With LDA, we obtain for Ni substituting for Co in FeCoB2 [Amm2] (under +2% of biaxial strain in the (100) plane (on the ordered crystal's own axes), 25% Ni) an electronic DOS in a window of about ±0.4 eV centered on the Fermi energy of 0.605 states/eV per atom, a degree of spin polarisation around E<sub>F</sub> of -21.58 %, a total magnetization of the cell of 3.501 μ_B and a highest spin magnetic moment among all atomic sites of 1.109 μ_B.